Crystal & Symmetry & expt. & Method & Result \\
\hline
orthorhombic Be₂AsP₃ & No. 44 & - & r²SCAN & D_calc 3.13 g/cm3; energy relative to the most stable decomposition products 69 meV per atom; cohesive energy per atom 3.73 eV per atom \\
tetragonal La₂CoSb₃ & No. 99 & - & r2SCAN+rVV10 & D_calc 7.01 g/cm3; energy relative to the most stable decomposition products 83 meV per atom; cohesive energy per atom 4.60 eV per atom; density of states at the Fermi level 0.41 per eV per atom \\
TaN & P63/mmc & TaN (hexagonal, P-62m): cohesive energy 7.8 eV per atom (atomization enthalpy at 298 K, thermochemical cycle); TaN (phase not stated): density 13800 kg/m³ & r²SCAN & D_calc 15.15 g/cm3; energy relative to the most stable decomposition products 54 meV per atom; cohesive energy per atom 7.68 eV per atom; density of states at the Fermi level 0.07 per eV per atom \\
orthorhombic Pb₅TiO₈ & No. 66 & - & r2SCAN+rVV10 & D_calc 8.42 g/cm3; energy relative to the most stable decomposition products 27 meV per atom; cohesive energy per atom 4.77 eV per atom \\
tetragonal Mn₂PtN & No. 119 & - & r²SCAN & D_calc 10.48 g/cm3; cohesive energy per atom 4.75 eV per atom; density of states at the Fermi level 0.531 per eV per atom \\
tetragonal YCuNiS₄ & No. 91 & - & r2SCAN+rVV10 & D_calc 4.31 g/cm3; energy relative to the most stable decomposition products 145 meV per atom; cohesive energy per atom 4.66 eV per atom; density of states at the Fermi level 0.16 per eV per atom \\
orthorhombic In₂B & No. 63 & - & r²SCAN & D_calc 6.55 g/cm3; energy relative to the most stable decomposition products 236 meV per atom; cohesive energy per atom 3.43 eV per atom; density of states at the Fermi level 0.33 per eV per atom \\
calcite-type SrCO₃ & No. 167 & SrCO3 (strontianite, Pnma): density 3.7 g/cm³ & r²SCAN & D_calc 3.40 g/cm3; energy relative to the most stable decomposition products 53 meV per atom; cohesive energy per atom 6.00 eV per atom \\
orthorhombic VAsO₄ & No. 62 & - & r2SCAN+U & D_calc 4.47 g/cm3; energy relative to the most stable decomposition products 4 meV per atom \\
orthorhombic NaMnCrO₄ & No. 74 & - & r2SCAN+U & D_calc 4.22 g/cm3; energy relative to the most stable decomposition products 48 meV per atom \\
triclinic Au₂SbO₃ & No. 2 & - & r2SCAN+rVV10 & D_calc 11.65 g/cm3; energy relative to the most stable decomposition products 73 meV per atom; cohesive energy per atom 3.98 eV per atom; density of states at the Fermi level 0.13 per eV per atom \\
orthorhombic Ga₂HfTaN₅ & No. 31 & - & r²SCAN & D_calc 8.94 g/cm3; energy relative to the most stable decomposition products 189 meV per atom; cohesive energy per atom 5.85 eV per atom \\